{"formula": "CsRh2As2", "sg": "I4/mmm", "case": "r2SCAN structure", "xc": "HSE06 + Boltzmann transport with a constant relaxation time", "remark": "the same calculation in r2SCAN missed its lab check on Hall coefficients for a constant mean free path; so anisotropic that a polycrystal's value can lie far from the mean", "ordinary weak-field Hall coefficient at 295 K (negative if electron-like) (field along a) [×10⁻¹⁰ m³/C]": -4.49, "ordinary weak-field Hall coefficient at 295 K (negative if electron-like) (field along c) [×10⁻¹⁰ m³/C]": -6.83, "ordinary weak-field Hall coefficient at 295 K (negative if electron-like) (averaged over directions) [×10⁻¹⁰ m³/C]": -5.27}
{"formula": "Ag substituting for Ru at the Σ5 (310)[001] symmetric tilt grain boundary in CsCl-type RuAl", "case": "1.18 solute atoms per nm²", "xc": "r2SCAN", "remark": "the solute's site lies off the boundary plane", "shortest Ag-Al distance [Å]": 2.40, "shortest Ag-Ru distance [Å]": 2.68, "Bader charge of the Ag solute [e]": -0.56, "expansion normal to the boundary, relative to the clean one [Å]": 0.04}
{"formula": "wurtzite ZnO", "sg": "P63mc", "case": "H on O's site, charge +1", "xc": "r2SCAN", "remark": "rough, as an atom is too loosely held to be harmonic", "stretching force constant between H and Zn (the 3 nearest Zn) [eV/Å²]": -0.4, "stretching force constant between H and Zn (the 4th nearest Zn) [eV/Å²]": -0.8}
{"formula": "the gas-phase oxidative addition Pt(CH3)2 + NH3 → PtH(CH3)2(NH2)", "xc": "ωB97X-D3(BJ)", "Hirshfeld charge on the Pt in the first reactant [e]": 0.17, "N-H distance (reacting bond in the second reactant) [Å]": 1.01, "N-H Mayer bond order (reacting bond in the second reactant)": 1.00, "Hirshfeld charge on the N in the second reactant [e]": -0.33}
{"formula": "Nb–Cl bond cleavage in adsorbed NbCl, leaving Nb* and Cl*, on NbSi2(10-12) with Si termination", "xc": "RPBE//rev-vdW-DF2", "activation barrier from the adsorbed reactant [eV]": 1.38}
{"formula": "Co(CO)2(NO) + N2 dissociation channel of the isolated Co(CO)2(NO)(N2) molecule", "xc": "ωB97M-V//ωB97X-D3(BJ)", "remark": "not checked against measurements; spin-contaminated", "bond dissociation energy at 0 K [eV]": 0.45}
{"formula": "amorphous In-Ga-Zn-O (In:Ga:Zn = 1:2:1)", "case": "In atom (neighbours O at 2.10, 2.17, 2.17, 2.25, 2.28 and 2.38 Å; nearest metal Ga at 3.05 Å; 4.31 Å from the defect) at an O vacancy (charge +1; the missing O was bonded to 1 In and 2 Ga; nearest metals Ga at 1.6 Å, Ga at 2.8 Å, In at 2.8 Å, In at 2.9 Å and Zn at 3.2 Å)", "xc": "HSE06 on r2SCAN geometries", "remark": "not checked against measurements; a learned potential made the glass; this method's Ga and In couplings were 30 to 70% too small in two measured radicals; the isotropic part lacks core polarization; this form is never the stable one in HSE06", "isotropic ¹¹⁵In hyperfine coupling [MHz]": 110, "principal ¹¹⁵In hyperfine value (smallest in size) [MHz]": 109, "principal ¹¹⁵In hyperfine value (middle in size) [MHz]": 109, "principal ¹¹⁵In hyperfine value (largest in size) [MHz]": 112}
{"formula": "[WO2(C6H4O2)(OH)(H2O)]− in water", "case": "distorted octahedral, singlet, ligand bound by 2 phenolic O; ligand, in any protonation state: catecholate", "xc": "ωB97M-V/SMD//B3LYP-D4 with no outer waters", "intrinsic atomic orbital charge on W [e]": 2.04, "intrinsic atomic orbital charge on the catecholate ligand [e]": -1.16, "intrinsic atomic orbital charge on the hydroxide ligand [e]": -0.44, "mean intrinsic atomic orbital charge per oxo ligand [e]": -0.77, "intrinsic atomic orbital charge on the water ligand [e]": 0.10, "intrinsic atomic orbital charge on the most positive H [e]": 0.426}
{"formula": "a-InZnO (In:Zn = 5:1)", "case": "In atom (bonded to 5 O; to 6 O without the defect; 3.72 Å from the defect) at an O vacancy (charge +2; the missing O was bonded to 4 In; nearest metals In at 2.3 Å, In at 2.5 Å, In at 2.6 Å, In at 2.7 Å and Zn at 3.2 Å)", "xc": "r2SCAN", "remark": "not checked against measurements; a learned potential made the glass; without the cell's charged background, about 0.2 eV higher per unit of positive charge; with the core hole its sign may differ", "initial-state In 1s binding-energy shift (relative to its element's mean in the defect-free film) [eV]": 0.03, "initial-state In 1s binding-energy shift (relative to the same atom without the defect) [eV]": 0.10}
{"formula": "monoclinic ZrO2", "sg": "P21/c", "case": "W dopant on a Zr site", "xc": "r2SCAN with HSE06 band edges", "remark": "spin-orbit coupling matters here, and is left out; less sure for a partly filled d or f shell; the host's gap may be too narrow", "transition level above valence band (+2/+1) [eV]": 2.96, "transition level below conduction band (+2/+1) [eV]": 2.25, "transition level above valence band (+1/0) [eV]": 3.46, "transition level below conduction band (+1/0) [eV]": 1.75}
{"formula": "(111)Ge/GeO2 structure", "case": "O atom (bonded to 1 H at 0.97 Å and 1 Ge at 1.73 Å with an angle of 111°; 5.2 Å into the amorphous GeO2 from the interface) in a stack", "xc": "PBEsol ΔSCF on HSE06 geometries", "remark": "atoms' shifts narrowly missed their lab check; one small model of the interface", "core-level O 1s binding-energy shift (relative to the mean line inside the amorphous GeO2) [eV]": 0.26, "initial-state part of the O 1s shift (relative to the mean line inside the amorphous GeO2) [eV]": -0.41, "final-state (screening) part of the O 1s shift (relative to the mean line inside the amorphous GeO2) [eV]": 0.67}
{"formula": "amorphous In-Ga-Zn-O (In:Ga:Zn = 1:1:2)", "case": "O atom (of a hydroxyl; neighbours Ga at 1.87 Å (which has 4 O), Zn at 1.93 Å (4 O); H at 1.012 Å; 1.01 Å from the defect) at interstitial H (charge +1; as a hydroxyl; nearest metals Zn at 2.3 Å, Ga at 2.4 Å, Ga at 2.7 Å, Zn at 2.9 Å and Zn at 3.1 Å)", "xc": "LAK ΔSCF on r2SCAN geometries", "remark": "a learned potential made the glass; includes a lasting rearrangement of the glass; without the cell's charged background, about 0.2 eV higher per unit of positive charge", "core-level O 1s binding-energy shift (relative to its element's mean in the defect-free film) [eV]": 1.58}